HSE06 run on InGaZnO4 (P2/m), W on In's site next to a vacancy of In, Ga and Zn ordered in rows, charge -1, spin 1/2, on the In site with 6 O at a mean 2.19 Å and the In site with 6 O at a mean 2.19 Å, about C1 symmetry (remark: sensitive to the k-mesh) finished: total net spin on gallium atoms = 0.01 electrons, total net spin on indium atoms = 0.04 electrons, total net spin on oxygen atoms = 0.18 electrons, total net spin on tungsten atoms = 0.77 electrons, total net spin on zinc atoms = 0.00 electrons
HSE06 run on GaN, tungsten interstitial (W_i), net charge +2, S = 1 spin state, roughly Cs-symmetric finished: total net spin on gallium atoms = 0.13 electrons, total net spin on nitrogen atoms = 0.39 electrons, total net spin on tungsten atoms = 1.48 electrons
HSE06 run on monoclinic Ga2O3, complex formed by a tin-on-gallium substitution and a lithium-on-gallium substitution (Sn_Ga–Li_Ga), charge +1, spin 1, on the Ga site with 4 O at a mean 1.84 Å and the Ga site with 6 O at a mean 2.00 Å, about Cs symmetry finished: total net spin on gallium atoms = -0.04 electrons, total net spin on lithium atoms = -0.01 electrons, total net spin on oxygen atoms = 2.05 electrons, total net spin on tin atoms = 0.00 electrons
PBEsol on HSE06 geometries run on α-quartz SiO2 (P3221), Ga on Si's site next to Ge on Si's site, charge 0, spin 1/2, about C1 symmetry (remark: HSE06, which gave the structure, may spread the hole too far) finished: total net spin on gallium atoms = -0.01 electrons, total net spin on germanium atoms = -0.01 electrons, total net spin on oxygen atoms = 1.02 electrons, total net spin on silicon atoms = 0.00 electrons